We ran PBEsol on Sc₂GeSe (space group R3̄m, No. 166) (constrained to the Sc₂GeS lattice) and found that its resistivity times mean free path, ρλ (in the basal plane) is 23.97 10⁻¹⁶ Ω m² and its resistivity times mean free path, ρλ (along c) is 39.60 10⁻¹⁶ Ω m².
When Hf₂ZrRh (space group P4/mmm, No. 123) is calculated with PBEsol, the resistivity times mean free path, ρλ (in the basal plane) is 10.45 10⁻¹⁶ Ω m², the resistivity times mean free path, ρλ (along c) is 11.50 10⁻¹⁶ Ω m², the Poisson's ratio (Hill average) is 0.325, the longitudinal speed of sound in a polycrystal is 4.165 km/s, the transverse speed of sound in a polycrystal is 2.123 km/s and the elastic Debye temperature is 264.7 K.